Simulation summary

Calculations on the (100) surface of Mg4ZnS5 (space group C2/m) (10.6 Å film) with r2SCAN (remark: doubtful: it includes the strain energy of another functional's geometry) yield an E_surf of 1.22 J/m^2. Calculations on MoW2S4Se2 (space group #8) with r2SCAN+D3(BJ) yield an a of 15.66 Å, a lattice constant b of 3.217 Å, a lattice parameter c of 7.308 Å, a D_calc of 7.358 g cm⁻³, an avg. NN distance rNN of 2.426 Å and a lattice parameter β (conventional cell) of 113.2 degrees. Calculations on neutral antisite sulfur on the selenium sublattice in ordered SnS1.5Se0.5 (space group #44) (24 atoms/cell) with PBEsol yield a computed largest energy gap near the Fermi level of 0.645 eV and a computed energy gap between occupied and unoccupied states of 0.645 eV. Calculations on full-Heusler Co2MnSi(110) (thickness t = 7.9 Å) with vdW-DF2 yield a magnetization M of 1.13 μB per atom. With PBEsol, we obtain for the (110) surface of Fe3Co2Ni (space group P4/mmm) (4.0 Å film) a DOS within ~0.2 eV of EF of 0.662 states/eV per atom, a spin polarization ratio near the Fermi energy of -56.85 % and a max. atomic spin moment ms of 2.858 μ_B. Calculations on neutral antisite zirconium on the titanium sublattice in ZrTi2S6 (space group #164) (36 atoms/cell) with HSEsol yield a computed largest energy gap near the Fermi level of 0.841 eV and a computed energy gap between occupied and unoccupied states of 0.841 eV. With PET-OMat-S (machine-learned potential), we obtain for GaInNAs(11-20) (space group #156) (thickness t = 3.7 Å) an E_surf of -0.08 J/m^2. With HSE06, we obtain for a freestanding sheet of Sb3InGa2Se6Te3 (remark: doubtful: it includes the strain energy of another functional's geometry) an alloy formation energy referenced to the corresponding SbGaSe2Te and SbInSe2Te sheets of -1.841 meV/atom.